Calculated properties

crystal  space group  theory  remark  share of the equilibrium shape on its main form of face [%]
La5AlTe4  I4/m  r2SCAN+rVV10  85% if the elements aren't told apart  51
Zr3TaSi2  Fmm2, no. 42  r2SCAN  59% if the elements aren't told apart  29.6
Mn4FeGa  C2/m, no. 12  PBEsol  51% if the elements aren't told apart  30
Nb4W5  I4/mmm, no. 139  r2SCAN  71% if the elements aren't told apart  38